Compound, Symmetry, Case, Theory, Remark, E_form [eV]
orthorhombic ordered Ga0.75Al0.25As, "Pmm2, #25", "neutral antisite Al on the As sublattice (next to 2 Al and 2 Ga), 32-atom cell, chemical potentials of the pure elements", PET-OMat-S (machine-learned potential), -, 2.80
monoclinic AlSc6N7, "C2/m, #12", "neutral N vacancy (site 3 of 4), 42-atom cell, chemical potentials of the pure elements", DFT-HSE06, doubtful: it includes the strain energy of another functional's geometry, 3.91
MgY2ScC, P4/mmm, "neutral Mg-on-Sc antisite, 40-atom cell, from the pure elements", DFT-HSE06, doubtful: it includes the strain energy of another functional's geometry, 1.03
orthorhombic Al3W, "Pmm2, #25", "neutral antisite W on the Al sublattice (site 2 of 3), 32-atom host supercell, W-rich regime", DFT-PBEsol, -, 0.46
NiSiO3, C2/c, "neutral Ni vacancy (4-fold site), 40-atom cell, from the pure elements", DFT-HSE06, -, 5.80
hexagonal Nb4B2SnP, "P-6m2, #187", "neutral Sn interstitial, 32-atom cell, chemical potentials of the pure elements", SevenNet-0 (machine-learned potential), -, 4.85
rhombohedral ordered In0.8Ga0.2N, "R3m, #160", "neutral N vacancy (site 3 of 5), 30-atom cell, chemical potentials of the pure elements", SevenNet-0 (machine-learned potential), -, 1.14
tetragonal Al3Ru4B2, "P4/mmm, #123", "neutral Al vacancy (next to 4 Al, 2 B and 8 Ru), 36-atom cell, chemical potentials of the pure elements", r2SCAN+D3(BJ)-ATM, -, 3.24